First-principles data

Calculations on Ca8Bi3SbO2 (Amm2) with SG4 yield a mean electron mass of 0.20 m_e.
With r2SCAN+rVV10, we obtain for GaBN2 (Aem2) (under 2 GPa) (remark: doubtful) a mean electron mass of 0.79 m_e.
Calculations on KSbI4 (C2/m) with HSE06+D3(BJ) (remark: doubtful) yield a mean electron mass of 0.59 m_e.
Calculations on C2N2Te3 (Pnma) (+1.2% (100) biaxial strain) with rVV10 yield a mean electron mass of 0.63 m_e.
Calculations on HfSiC2 (P3m1) with DFT (r2SCAN) (remark: doubtful) yield a mean electron mass of 0.82 m_e.
With PBEsol+U, we obtain for AgBi3O6 (P2/m) (remark: doubtful) a mean electron mass of 1.80 m_e.
With mBJ, we obtain for ordered Sn0.25Ge0.75Se0.5Te0.5 (R3m) a mean electron mass of 0.32 m_e.
Calculations on calcite-type FeBO3 (uniaxially strained by +2% along [0001]) with DFT-PBEsol (remark: doubtful) yield a mean electron mass of 1.73 m_e.
With DFT (r2SCAN), we obtain for Li12As2BiP (Imm2) (uniaxial ε_[010] = -3.6%, ε⊥ = 0) a mean electron mass of 0.29 m_e.
Calculations on ordered Cs2AuP0.5As0.5 (Amm2) with DFT (r2SCAN) yield a mean electron mass of 0.42 m_e.
With hybrid DFT (HSE06), we obtain for MgSn3C4N8 (R-3m) a mean electron mass of 0.55 m_e.
Calculations on Ba4AsTe2Br (I4/mmm) with DFT (r2SCAN) yield a mean electron mass of 0.39 m_e.
Calculations on Sr4ZnO5 (I4) with AM05 yield a mean electron mass of 0.35 m_e.
With DFT-PBEsol, we obtain for beta-Si3N4 (P63/m) (-2.4% uniaxial strain along [0001]) (remark: doubtful) a mean electron mass of 0.70 m_e. When Si3N4 (amorphous) is measured, the electron mass is 0.5 m_e (film, approximate value).
With DFT-PBEsol, we obtain for the yttrium gallium oxide Y3GaO6 (Cmc2_1) (+2% (001) biaxial strain) a mean electron mass of 0.45 m_e.
Calculations on KHgN3O6 (R3) with AM05 yield a mean electron mass of 0.41 m_e.